| formula | space group | system | functional | result |
|---|---|---|---|---|
| β-Cl4Re | - | - | r²SCAN+rVV10 | second-order elastic constant C44 9.5 GPa; second-order elastic constant C55 14.8 GPa; second-order elastic constant C66 9.8 GPa; second-order elastic constant C15 -0.8 GPa; second-order elastic constant C25 -0.1 GPa; second-order elastic constant C35 -1.6 GPa |
| Y2NiSb2 | P63/mmc | - | HSE | calculated band gap including spin-orbit coupling 0.00 eV |
| La2PPt6 | C2/m, No. 12 | - | r²SCAN | L* 77; a* 1; CIELAB yellow-blue coordinate b* 5; chroma in the CIE L*a*b* colour space 6 |
| CoNiRhPt | I-4m2 | - | r²SCAN | interband contribution to ε2 at 3 eV 15; interband contribution to ε2 at 5 eV 5.6 |
| GeLi2O2S2Yb | C2, No. 5 | - | r²SCAN | effective electron mass at 15° to the a direction 0.39 m₀; conduction-band effective mass along b 0.46 m₀; electron m* at 15° relative to the a–b plane normal 0.48 m₀ |
| Ir2O9Sr3 | R-3c, No. 167 | - | r²SCAN | B/G 4.59; longitudinal speed of sound 4.03 km/s; S-wave velocity VS 1.66 km/s; Debye sound velocity vD 1.88 km/s; Debye temperature (ΘD) 237 K; κL,min 0.74 W/m·K |
| Li4HfS4 | C2/m | - | r²SCAN + spin-orbit coupling | spin splitting of the valence band 0.00 meV; linear-in-k valence-band spin-splitting parameter 0.00 eV Å; energy separation of the spin-split conduction bands 0.00 meV; spin-splitting strength α in the conduction band 0.00 eV Å |
| SSr3Te2 | P-3m1, No. 164 | - | r²SCAN+rVV10 | mean Sr Bader volume 20.1 Å3; mean Te Bader volume 50.9 Å3; mean S Bader volume 39.0 Å3 |
| Ca5Pd6Ag | Immm | - | r²SCAN | interband contribution to ε2 at 0.5 eV 57; interband contribution to ε2 at 0.75 eV 43; interband contribution to ε2 at 1 eV 27; interband contribution to ε2 at 1.25 eV 18; interband contribution to ε2 at 1.5 eV 11; interband contribution to ε2 at 2 eV 8.6 |
| Ba2NRh | P4/mmm, No. 123 | - | r²SCAN+rVV10 | unscreened Drude ħω_p 3.47 eV; lowest principal unscreened plasma frequency 1.98 eV; first (lowest) plasmon energy 7.43 eV; −ε1/ε2 at 633 nm 0.05; solar absorptance at zero transmittance 54 %; daylight transmittance of a 10 nm film 44 % |
| INpTe | Pmmn, No. 59 | - | r²SCAN+rVV10 | conduction-band effective mass along b 2.8 m₀; conduction-band effective mass along a 2.9 m₀; me* along c 6.6 m₀ |
| C6Fe22Zn | Fm-3m, No. 225 | - | r²SCAN | Fe–C nearest-neighbor distance 2.05 angstrom; minimum Fe–Fe interatomic distance 2.39 angstrom; Fe–Zn nearest-neighbor distance 2.53 angstrom |
| In5I4Cl | I4 | - | r²SCAN+rVV10 | mean In Bader volume 30.7 Å3; mean I Bader volume 45.7 Å3; mean Cl Bader volume 29.1 Å3 |
| AgAl7Ba2 | P-4m2, No. 115 | - | r²SCAN | 5p-projected electron count per Ba site in the occupied bands 5.9; occupied Ba 5p band center relative to the Fermi level -13.36 eV; 4d-projected electron count per Ag site in the occupied bands 9.8; occupied Ag 4d band center relative to the Fermi level -5.12 eV; 3p-projected electron count per Al site in the occupied bands 2.4; occupied Al 3p band center relative to the Fermi level -2.63 eV |
| CuPtW | P4/nmm, No. 129 | - | r²SCAN | ρλ along the worst axis 26.5 ×10⁻¹⁶ Ω m² |
| CrMg3N3 | Cmcm, No. 63 | - | r²SCAN shifted to the HSE06 gap | calculated optical absorption onset relative to Eg 0.01 eV; direct absorption onset at α = 10 μm⁻¹ 1.93 eV; theoretical maximum power conversion efficiency of a 0.5 μm thick solar cell from direct absorption 30.0 % |
| LiYb4AuO8 | Cmmm | - | r²SCAN shifted to the HSE06 gap | n∞ 2.03; electronic dielectric constant 4.14; index of refraction n for 589 nm light 2.08; birefringence Δn at long wavelengths 0.134; refractive-index anisotropy at 589 nm 0.142; Abbe number 32 |
| AsBi2PSr6 | P2_1/c, No. 14 | - | r²SCAN+rVV10 | conduction-band effective mass along b 0.14 m₀; electron mass transverse to that direction 0.17 m₀ |
| Hf9Mo4As | P63/mmc | - | r²SCAN | second-order elastic constant C11 208 GPa; second-order elastic constant C12 99.2 GPa; second-order elastic constant C13 109 GPa; second-order elastic constant C33 260 GPa; second-order elastic constant C44 73.4 GPa |
| C30H36Br2N2O4 | P-1, No. 2 | - | r²SCAN+rVV10 | conduction-band density-of-states effective mass 6.9 m₀; effective density of states at the conduction band edge at 300 K 4.6e+20 cm^-3; energy separation between the two lowest conduction bands 1.37 eV; effective mass of a hole (m*h) 3.8 m₀; valence-band density-of-states effective mass 3.6 m₀; hole effective density of states (Nv) at 300 K 1.7e+20 cm^-3 |
| Li4Re3O8 | R-3m | - | r²SCAN | calculated E_gap 0.93 eV |
| Ca3Zn4Sn4 | Immm | 119Sn Mössbauer spectrum | r²SCAN | ⟨δ⟩ relative to CaSnO3 or SnO2 1.85 mm/s |
| Ni4Pt | I4/m, No. 87 | - | r²SCAN | mean atomic volume 11.6 Å³/atom |
| Ca2Ga3Pt4Sc | P-4m2, No. 115 | - | r²SCAN | interband contribution to ε2 at 0.5 eV 69; interband contribution to ε2 at 0.75 eV 60; interband contribution to ε2 at 1 eV 40; interband contribution to ε2 at 1.25 eV 29; interband contribution to ε2 at 1.5 eV 26; interband contribution to ε2 at 2 eV 14 |